First-principles data

* Al4ZrTi2O12 in R-3, +1.5% uniaxial strain along [11-20]: r2SCAN meta-GGA (remark: doubtful) mean electron mass 2.71 electron masses
* C16H11BrO in P2_1/c, under 2 GPa pressure: r²SCAN+D3(BJ)-ATM (remark: doubtful) mean electron mass 6.44 electron masses
* Ag2Mo2O7 in P-1, (100) biaxial strain, ε∥ = +2%, ε⊥ = 0: HSE06 hybrid DFT mean electron mass 1.97 electron masses
* Zn3S2Se in R3m: r2SCAN meta-GGA mean electron mass 0.17 electron masses
* MgCdSi2As4 in I-4: r2SCAN meta-GGA mean electron mass 0.19 electron masses
* C6Cl2N2S4 in P2_1/c, -1.2% equibiaxial strain in (001): r²SCAN+D3(BJ) mean electron mass 1.44 electron masses
* CaSO4 in I4_1/a: DFT (PBEsol) mean electron mass 1.14 electron masses
* Bi3SbS3 in P2_1/m, (100) biaxial strain, ε∥ = +2%, ε⊥ = 0: r2SCAN meta-GGA mean electron mass 0.20 electron masses
* Ag2CdCl4 in C2/m, fixed K2CdCl4 cell: DFT (PBEsol) mean electron mass 0.40 electron masses
* Ag2SbInTe4 in C2: DFT (PBEsol) (remark: doubtful: it relaxed to a cell whose proportions differ from the given one's by over 8%) mean electron mass 0.25 electron masses
* C8H14O4 in P1, at 1 GPa: PBEsol+D3 (remark: doubtful) mean electron mass 6.29 electron masses
* Pb5Se2I6 in C2/m, on the lattice of Pb5S2I6: SCAN mean electron mass 0.44 electron masses